Ta5WSb2 (P4/mmm) | r²SCAN | atomic volume 18.4 Å^3/atom
SnSbSe2I (P321) | r2SCAN+rVV10 | atomic volume 31.5 Å^3/atom
Ba2SnTe4 (P21/m) | r2SCAN+rVV10 | atomic volume 39.5 Å^3/atom
CaCd2ZnS4 (Pc) | r²SCAN | atomic volume 25.0 Å^3/atom
intermetallic NaIn2Ga (Pnma) | r2SCAN+rVV10 | atomic volume 23.6 Å^3/atom
(C16H17ONTe)(C16H17O2N) (P1) | r2SCAN+D4 | atomic volume 9.5 Å^3/atom
Hf2Si3 (hafnium silicide) (P2/m) | r²SCAN | atomic volume 17.8 Å^3/atom
NbSi (niobium silicide) (I4_1/amd) | r²SCAN | atomic volume 15.3 Å^3/atom
Al6InAg24GdF48 (P1) | r²SCAN | atomic volume 13.2 Å^3/atom
Zn3PtW4O16 (zinc platinum tungsten oxide) (P-1) | r2SCAN+U | atomic volume 11.7 Å^3/atom
Ir6In2PbB3 (iridium indium lead boride) (P-62m) | r²SCAN | atomic volume 15.3 Å^3/atom
ordered MgSe0.5S0.5 (Pmmn) | SCAN | atomic volume 22.6 Å^3/atom